DFT results

When a Fe interstitial in corundum (alumina) (total magnetic moment 1 μB for q = +3 and 0 μB for q = +2) is calculated with HSE06 (remark: the spin is unsure; such energies were too low in their lab check), the vertical emission energy if radiative (electron capture at charge +3) is 5.00 eV, the vertical photoionization energy (electron release from charge +2) is 7.31 eV, the vertical emission energy if radiative (hole capture at charge +2) is 0.80 eV and the vertical photoionization energy (hole release from charge +3) is 3.11 eV.

When Zn on Zr's site in monoclinic ZrO2 [P21/c] (net spin 1 μB at charge -1 and 0 μB at charge -2) is calculated with HISS (remark: one charge is never the lowest (negative U); the host also self-traps holes; such values missed their lab check), the vertical emission energy if radiative (hole capture at charge -2) is 0.24 eV and the vertical photoionization energy (hole release from charge -1) is 3.21 eV.

We ran DD-r2SCAN on an Au substitutional on Ge in rutile germanium dioxide (total spin moment of 0 μB in the +1 charge state and 1 μB in the 0 charge state, with a metastable structure in the 0 charge state) (remark: such values missed their lab check) and found that its vertical emission energy if radiative (electron capture at charge +1) is 1.37 eV, its vertical photoionization energy (electron release from charge 0) is 3.74 eV, its vertical emission energy if radiative (hole capture at charge 0) is 1.26 eV and its vertical photoionization energy (hole release from charge +1) is 3.63 eV.

When a Tc substitutional on Ti in tetragonal strontium titanate [I4/mcm, no. 140] (total magnetic moment 2 μB for q = +1 and 3 μB for q = 0) is calculated with DD-r2SCAN (remark: depends on the cell's size; may include a distortion of the host itself; such values missed their lab check), the vertical emission energy if radiative (electron capture at charge +1) is 1.06 eV, the vertical photoionization energy (electron release from charge 0) is 2.97 eV, the vertical emission energy if radiative (hole capture at charge 0) is 0.78 eV and the vertical photoionization energy (hole release from charge +1) is 2.70 eV.

We ran HSE06 on an O–O defect pair (O_N–Oᵢ) in β-silicon nitride [P6₃/m, no. 176] (N sublattice position coordinated by 3 Si atoms, mean separation 1.73 Å, total spin magnetization 1 μB (charge state 0), 0 μB (charge state -1)) (remark: such energies were too low in their lab check) and found that its vertical emission energy if radiative (electron capture at charge 0) is 3.04 eV and its vertical photoionization energy (hole release from charge 0) is 2.72 eV.

When a Sb antisite on the Ga site in cubic gallium antimonide (total magnetic moment 1 μB for q = +1 and 0 μB for q = 0) is calculated with HISS (remark: such values missed their lab check), the vertical emission energy if radiative (electron capture at charge +1) is 0.18 eV, the vertical photoionization energy (electron release from charge 0) is 0.31 eV, the vertical emission energy if radiative (hole capture at charge 0) is 0.77 eV and the vertical photoionization energy (hole release from charge +1) is 0.90 eV.

When a Ga–H defect pair (Ga_Si–Hᵢ) in zinc-blende GeSi (atomically ordered alloy, net magnetization 1 μB/cell (q = -1), 0 μB/cell (q = -2), metastable structure at q = -1) is calculated with DD-r2SCAN (remark: one charge is never the lowest (negative U); the pair isn't bound at some charges; depends on the cell's size; such values missed their lab check), the vertical emission energy if radiative (electron capture at charge -1) is 0.53 eV, the vertical photoionization energy (electron release from charge -2) is 0.73 eV, the vertical emission energy if radiative (hole capture at charge -2) is 0.37 eV and the vertical photoionization energy (hole release from charge -1) is 0.57 eV.

We ran HSE06 on a Bi substitutional on Si in sinoite (disilicon dinitride oxide) (total magnetic moment 1 μB for q = 0 and 0 μB for q = -1) (remark: such energies were too low in their lab check) and found that its vertical emission energy if radiative (electron capture at charge 0) is 2.98 eV, its vertical photoionization energy (electron release from charge -1) is 5.18 eV, its vertical emission energy if radiative (hole capture at charge -1) is 1.42 eV and its vertical photoionization energy (hole release from charge 0) is 3.62 eV.

We ran r2SCAN on an As substitutional on In in zinc-blende indium phosphide (total magnetic moment 0 μB for q = +2 and 1 μB for q = +1) (remark: such energies were too low in their lab check) and found that its vertical emission energy if radiative (electron capture at charge +2) is 0.46 eV, its vertical photoionization energy (electron release from charge +1) is 0.94 eV, its vertical emission energy if radiative (hole capture at charge +1) is 0.09 eV and its vertical photoionization energy (hole release from charge +2) is 0.57 eV.

We ran DD-r2SCAN on Ir on In's site in bixbyite In2O3 [Ia-3] (on the In site with 6 O neighbours at a mean 2.18 Å, net spin 1 μB at charge +1 and 0 μB at charge 0) (remark: such values missed their lab check) and found that its vertical emission energy if radiative (electron capture at charge +1) is 0.16 eV and its vertical photoionization energy (electron release from charge 0) is 1.66 eV.

We ran HISS on a B–Mg defect pair (B_C–Mg_Si) in 4H-silicon carbide (in the hh configuration (C on h, Si on h), M = 0 μB (q = +3) and 1 μB (q = +2), metastable structure at q = +2) (remark: it has rearranged away from the named sites; the same atoms are lower as another defect; one charge is never the lowest (negative U); such values missed their lab check) and found that its vertical emission energy if radiative (electron capture at charge +3) is 1.55 eV, its vertical photoionization energy (electron release from charge +2) is 2.66 eV, its vertical emission energy if radiative (hole capture at charge +2) is 1.02 eV and its vertical photoionization energy (hole release from charge +3) is 2.13 eV.

When C on O's site next to a vacancy of O in β-Ga2O3 [C2/m] (on the O site with 4 Ga neighbours at a mean 2.01 Å and the O site with 3 Ga neighbours at a mean 1.87 Å, net spin 0 μB at charge +2 and 1 μB at charge +1, in a metastable form at charge +1) is calculated with HSE06 (remark: one charge is never the lowest (negative U); the host also self-traps holes; such energies were too low in their lab check), the vertical emission energy if radiative (hole capture at charge +1) is 1.19 eV.